| Formula | Space group | System | Functional | Remark | Defect formation energy [eV] |
|---|---|---|---|---|---|
| hexagonal Se2Te4W3 | P-6m2, #187 | neutral W vacancy (next to 6 Te), relative to the pure elements, supercell of 36 atoms | DFT-PBEsol | doubtful: it includes the strain energy of another functional's geometry | 1.81 |
| tetragonal AlHfIr2Sr | I-4m2, #119 | neutral Ir vacancy, relative to the pure elements, supercell of 25 atoms | DFT-PBEsol | - | 2.60 |
| Ti5In2Sb | I4/mmm | neutral Sb-on-In antisite, 32-atom cell, from the pure elements | DFT-HSE06 | doubtful: it includes the strain energy of another functional's geometry | -0.41 |
| La2Ir2Pt2P3 | I-4m2 | neutral La vacancy, 36-atom cell, from the pure elements | DFT-r2SCAN | - | 4.54 |
| cubic LiO6RuSr2 | Fm-3m, #225 | neutral Sr vacancy, relative to the pure elements, supercell of 40 atoms | DFT (LDA) | doubtful: it includes the strain energy of another functional's geometry | 9.05 |
| triclinic AgO8P2Rh | P-1, #2 | neutral Ag-on-P antisite defect, relative to the pure elements, supercell of 36 atoms | DFT-PBEsol | doubtful: it relaxed to a cell whose proportions differ from the given one's by over 8% | 9.65 |
| monoclinic S5Te2Zn7 | Cm, #8 | neutral Zn-on-Te antisite defect (site 1 of 2), relative to the pure elements, supercell of 28 atoms | DFT (LDA) | doubtful: it includes the strain energy of another functional's geometry | 3.57 |
| trigonal Ba3LiNb2O9 | P-3m1, #164 | neutral He interstitial defect, relative to the pure elements, supercell of 30 atoms | DFT-r2SCAN | doubtful: the cells may differ in a second way, such as a distortion that only some of them made, so their differences needn't come from the stated change | -0.06 |
| tetragonal Ag4CaY3 | P4/mmm, #123 | neutral native Y interstitial, relative to the pure elements, supercell of 32 atoms | DFT-r2SCAN | - | 3.15 |
| MgPd3Au12 | P4/mmm | neutral N interstitial, 32-atom cell, from the pure elements | MACE-MPA-0 (machine-learned potential) | - | 2.67 |
| Sc6In2O | Fm-3m | neutral In interstitial, 36-atom cell, from the pure elements | SevenNet-l3i5 (machine-learned potential) | - | 2.22 |
| WRhPt14 | P4/mmm | neutral Pt vacancy (site 2 of 5), 32-atom cell, from the pure elements | DFT-HSE06 | doubtful: it includes the strain energy of another functional's geometry | 1.20 |
| trigonal As2Ga3InP2 | P3m1, #156 | neutral P vacancy (next to 1 Ga and 3 In), relative to the pure elements, supercell of 32 atoms | DFT-r2SCAN | - | 2.54 |
| tetragonal AlMoN2Ta2 | P4/nmm, #129 | neutral Ta vacancy (site 2 of 2), relative to the pure elements, supercell of 48 atoms | DFT-r2SCAN | doubtful | -0.18 |
| Si2CGe | Cm | neutral Si vacancy (site 8 of 8), 48-atom cell, from the pure elements | DFT-HSE06 | doubtful: it includes the strain energy of another functional's geometry | 0.04 |
| monoclinic AgNaSe4Y2 | P2/m, #10 | neutral Y vacancy (site 1 of 2), relative to the pure elements, supercell of 32 atoms | DFT-r2SCAN | - | 7.43 |
| CsFeMo2O8 | P-3 | neutral Li interstitial, 36-atom cell, from the pure elements | DFT-HSE06 | not the ground state; doubtful: it includes the strain energy of another functional's geometry | -1.62 |
| trigonal Ca3Cu2Sb4Zn2 | P-3m1, #164 | neutral Zn-on-Cu antisite defect, relative to the pure elements, supercell of 44 atoms | PET-MAD-S 1.6 (machine-learned potential) | - | 0.08 |
| trigonal InN6Sc4Y | P3m1, #156 | neutral N vacancy (site 1 of 6), relative to the pure elements, supercell of 36 atoms | DFT-PBEsol | - | 3.23 |
| monoclinic GeSi5 | P2/c, #13 | neutral Ge-on-Si antisite defect (site 1 of 3), Ge-rich case, periodic cell with 48 atoms | rev-vdW-DF2 | doubtful: it includes the strain energy of another functional's geometry | 0.09 |
| tetragonal AuPt6Sn | P4/mmm, #123 | neutral Au-on-Sn antisite defect, relative to the pure elements, supercell of 32 atoms | PET-MAD-S 1.6 (machine-learned potential) | - | 2.00 |
| LaYRu4 | F-43m | neutral Ru-on-Y antisite, 24-atom cell, from the pure elements | DFT-HSE06 | doubtful: it includes the strain energy of another functional's geometry | 4.14 |
| Zr6CoSe2 | P31m | neutral Zr vacancy (14-fold site), 27-atom cell, from the pure elements | DFT-r2SCAN | - | 2.52 |
| tetragonal Cr2NbPd9 | P4/mmm, #123 | neutral Pd-on-Nb antisite defect, relative to the pure elements, supercell of 48 atoms | DFT-r2SCAN | - | 1.81 |
| trigonal Pd2Te3 | P-3m1, #164 | neutral Pd vacancy (7-fold site), Te-rich case, periodic cell with 30 atoms | r2SCAN+rVV10 | - | 0.30 |
| V6SnGe | Pm-3 | neutral Ge vacancy, 32-atom cell, from the pure elements | BEEF-vdW | - | 4.87 |
| hexagonal CuMoNi | P-6m2, #187 | neutral Mo-on-Cu antisite defect, relative to the pure elements, supercell of 36 atoms | DFT (LDA) | doubtful: it includes the strain energy of another functional's geometry | 1.18 |
| Ga2Al6As5Sb3 | Cm | neutral Sb-on-As antisite (site 3 of 5), 48-atom cell, from the pure elements | DFT-r2SCAN | - | 0.74 |
| rhombohedral Co2YZn | R3m, #160 | neutral Zn-on-Co antisite defect (site 1 of 2), relative to the pure elements, supercell of 32 atoms | SevenNet-l3i5 (machine-learned potential) | - | 0.38 |
| trigonal GeIn2STe2 | P3m1, #156 | neutral Te vacancy (next to 6 In), relative to the pure elements, supercell of 24 atoms | r2SCAN+SOC | - | 0.92 |
| orthorhombic Pb7S5SeTe | Imm2, #44 | neutral Te-on-Pb antisite defect (site 7 of 7), relative to the pure elements, supercell of 28 atoms | DFT-r2SCAN | - | 2.38 |
| tetragonal Au6CaGe2 | P4/mmm, #123 | neutral Au vacancy (12-fold site), relative to the pure elements, supercell of 36 atoms | DFT (LDA) | doubtful: it includes the strain energy of another functional's geometry | 1.00 |